DFT results

clean (0001) facet of Ru, HfCl4 adsorbed on a full inhibitor layer of CF3C2H4SH (bound by CF3C2H4SH → C3H4SF3* + ½ H2; 5.7 per nm²), less one molecule per cell,, 1.57 nm² surface unit cell by r²SCAN+rVV10 (remark: the reference layer relaxed to a lower form) => shortest distance from the molecule's Hf to an inhibitor's F 2.88 Å, height of the precursor's Hf above the undisturbed layer's top heavy atom 2.0 Å, net Bader charge of the adsorbed molecule 0.04 e
a-HfO₂ with an OH site density of 6.7 sites/nm², HfCl4 adsorbed on a full inhibitor layer of FC6H4NH2 (bound by FC6H4NH2 + OH* → C6H5NF* + H2O; 3.3 per nm²), 1.19 nm² surface unit cell by r²SCAN+rVV10 (remark: it binds more strongly between the inhibitors; one patch of a glass that a learned potential made) => shortest distance from the molecule's Hf to an inhibitor's F 2.40 Å, height of the precursor's Hf above the undisturbed layer's top heavy atom 0.2 Å, net Bader charge of the adsorbed molecule -0.01 e